Simulation summary

* CoTiLiNaO4 in Cm, #8: PBE formation energy -2.04 eV per atom
* SnZnPAs in R3m, #160, (11-20) slab, 4.1 Å thick film: PET-OMAD-S (machine-learned potential) surface energy 0.54 J/m²
* GaSb, (110) film, about 9 Å thick: LDA electron affinity 4.27 eV
* WTa in Cmme, #67, (010) slab, 4.6 Å thick film: LDA work function 4.89 eV
* GaIn2Te2Se in P3m1, #156: SevenNet-l3i5 (machine-learned potential) shear modulus (Hill average) 18.64 GPa, Young's modulus (Hill average) 48.80 GPa, elastic constant C11 67.64 GPa, elastic constant C12 30.45 GPa, elastic constant C13 32.46 GPa, elastic constant C33 58.45 GPa
* CuPt-ordered Ga2PAs in R3m, #160, lead substitutional on gallium (PbGa) (next to 3 As and 1 P), on 1 of 14 sublattice sites: PBE (remark: doubtful) net spin moment of the cell 0.144 μB, largest spin moment on one atom 0.015 μB
* Pd2SrAs2 in P4/mmm, #123: WC density of states within about 0.4 eV of the Fermi level 0.421 states/eV per atom
* WMo2NbSe8 in Pmm2, #25: PET-OMAD-S (machine-learned potential) (remark: doubtful: it includes the strain energy of another functional's geometry) formation energy -0.73 eV per atom